Formula & Symmetry & Case & Theory & Electronic DOS in a window of about ±0.2 eV centered on the Fermi energy [states/eV per atom] & Spin polarization near the Fermi level [%] & Maximum atom-resolved spin moment [μ_B] & Total energy per atom referenced to zero strain [meV atom⁻¹] & Mean in-plane stress σ∥ (positive = tensile) [GPa] \\
\hline
Mn3Ni3AsP2 & P-6 & biaxial ε∥ = -1.2%, (0001) plane & PBEsol & 0.579 & -57.25 & 2.233 & 3.289 & -3.798 \\